monoclinic HfO$_2$, N-Cu pair ($\mathrm{N_{O}}$–$\mathrm{Cu_{i}}$), lowest-energy structure taken separately for each charge | HSE06 (remark: the supercell may bias an open shell's anisotropy; not checked against measurements) | E$_f$(strained) − E$_f$(unstrained) for q = +1 at E$_F$ = E$_{VBM}$, hydrostatic ΔV/V$_0$ = -1.5%: 139 meV | E$_f$(strained) − E$_f$(unstrained) for q = +1 at E$_F$ = E$_{VBM}$, hydrostatic ΔV/V$_0$ = +1.5%: -151 meV | change in defect formation energy at -2% biaxial strain in the (001) plane for charge state +1, with the Fermi level at the VBM: 334 meV | change in defect formation energy at +2% biaxial strain in the (001) plane for charge state +1, with the Fermi level at the VBM: -316 meV | ΔE$_f$ (q = +1, E$_F$ = E$_{VBM}$) at -1% strain under uniaxial stress along [100]: 70 meV | ΔE$_f$ (q = +1, E$_F$ = E$_{VBM}$) at +1% strain under uniaxial stress along [100]: -73 meV
diamond cubic Si (Fd-3m), S on Si's site next to interstitial F, in its lowest form at each charge | HSE06 | hydrostatic strain-induced shift in formation energy for charge state q = 0 at ΔV/V = -1.5%: 86 meV | hydrostatic strain-induced shift in formation energy for charge state q = 0 at ΔV/V = +1.5%: -88 meV | formation energy at -1% strain under [110] uniaxial stress relative to the unstrained crystal, charge state 0, energetically most favourable orientation: -44 meV
α-quartz O$_2$Si, substitutional Ir on the Si site (IrSi), lowest-energy structure taken separately for each charge | HSE06 (remark: not checked against measurements) | E$_f$(strained) − E$_f$(unstrained) for q = +1 at E$_F$ = E$_{VBM}$, hydrostatic ΔV/V$_0$ = -1.5%: -2 meV | E$_f$(strained) − E$_f$(unstrained) for q = +1 at E$_F$ = E$_{VBM}$, hydrostatic ΔV/V$_0$ = +1.5%: 10 meV | change in defect formation energy at -2% biaxial strain in the (001) plane for charge state +1, with the Fermi level at the VBM: -64 meV | change in defect formation energy at +2% biaxial strain in the (001) plane for charge state +1, with the Fermi level at the VBM: 93 meV | formation energy at -1% strain under [100] uniaxial stress relative to the unstrained crystal, charge state +1, energetically most favourable orientation, Fermi level at the valence band maximum: -50 meV | formation energy at +1% strain under [100] uniaxial stress relative to the unstrained crystal, charge state +1, energetically most favourable orientation, Fermi level at the valence band maximum: 12 meV
wurtzite AlN, substitutional Au on the Al site (AuAl), lowest-energy structure taken separately for each charge | HSE06 (remark: not checked against measurements) | E$_f$(strained) − E$_f$(unstrained) for q = -1 at E$_F$ = E$_{VBM}$, hydrostatic ΔV/V$_0$ = -1.5%: 203 meV | E$_f$(strained) − E$_f$(unstrained) for q = -1 at E$_F$ = E$_{VBM}$, hydrostatic ΔV/V$_0$ = +1.5%: -198 meV | change in defect formation energy at -2% biaxial strain in the (001) plane for charge state -1, with the Fermi level at the VBM: 624 meV | change in defect formation energy at +2% biaxial strain in the (001) plane for charge state -1, with the Fermi level at the VBM: -657 meV | formation energy at -1% strain under [100] uniaxial stress relative to the unstrained crystal, charge state -1, energetically most favourable orientation, Fermi level at the valence band maximum: 113 meV | formation energy at +1% strain under [100] uniaxial stress relative to the unstrained crystal, charge state -1, energetically most favourable orientation, Fermi level at the valence band maximum: -124 meV
α-Al$_2$O$_3$ (R$\bar{3}$c), Ge-H pair ($\mathrm{Ge_{Al}}$–$\mathrm{H_{i}}$), lowest-energy structure taken separately for each charge | HSE06 (remark: the supercell may bias an open shell's anisotropy; not checked against measurements) | E$_f$(strained) − E$_f$(unstrained) for q = -1 at E$_F$ = E$_{VBM}$, hydrostatic ΔV/V$_0$ = -1.5%: 297 meV | E$_f$(strained) − E$_f$(unstrained) for q = -1 at E$_F$ = E$_{VBM}$, hydrostatic ΔV/V$_0$ = +1.5%: -293 meV | change in defect formation energy at -2% biaxial strain in the (001) plane for charge state -1, with the Fermi level at the VBM: 716 meV | change in defect formation energy at +2% biaxial strain in the (001) plane for charge state -1, with the Fermi level at the VBM: -912 meV | ΔE$_f$ (q = -1, E$_F$ = E$_{VBM}$) at -1% strain under uniaxial stress along [100]: 121 meV | ΔE$_f$ (q = -1, E$_F$ = E$_{VBM}$) at +1% strain under uniaxial stress along [100]: -164 meV
4H-CSi, substitutional Ga on the Si site (GaSi), lowest-energy structure taken separately for each charge | HSE06 (remark: not checked against measurements) | E$_f$(strained) − E$_f$(unstrained) for q = -1 at E$_F$ = E$_{VBM}$, hydrostatic ΔV/V$_0$ = -1.5%: 100 meV | E$_f$(strained) − E$_f$(unstrained) for q = -1 at E$_F$ = E$_{VBM}$, hydrostatic ΔV/V$_0$ = +1.5%: -99 meV | change in defect formation energy at -2% biaxial strain in the (001) plane for charge state -1, with the Fermi level at the VBM: 162 meV | change in defect formation energy at +2% biaxial strain in the (001) plane for charge state -1, with the Fermi level at the VBM: -331 meV | formation energy at -1% strain under [100] uniaxial stress relative to the unstrained crystal, charge state -1, energetically most favourable orientation, Fermi level at the valence band maximum: -21 meV | formation energy at +1% strain under [100] uniaxial stress relative to the unstrained crystal, charge state -1, energetically most favourable orientation, Fermi level at the valence band maximum: -85 meV
wurtzite GaN (P63mc), interstitial Ti, in its lowest form at each charge | HSE06 (remark: not checked against measurements) | E$_f$(strained) − E$_f$(unstrained) for q = +3 at E$_F$ = E$_{VBM}$, hydrostatic ΔV/V$_0$ = -1.5%: 303 meV | E$_f$(strained) − E$_f$(unstrained) for q = +3 at E$_F$ = E$_{VBM}$, hydrostatic ΔV/V$_0$ = +1.5%: -294 meV | change in defect formation energy at -2% biaxial strain in the (001) plane for charge state +3, with the Fermi level at the VBM: 853 meV | change in defect formation energy at +2% biaxial strain in the (001) plane for charge state +3, with the Fermi level at the VBM: -396 meV | formation energy at -1% strain under [100] uniaxial stress relative to the unstrained crystal, charge state +3, energetically most favourable orientation, Fermi level at the valence band maximum: 253 meV | formation energy at +1% strain under [100] uniaxial stress relative to the unstrained crystal, charge state +3, energetically most favourable orientation, Fermi level at the valence band maximum: -34 meV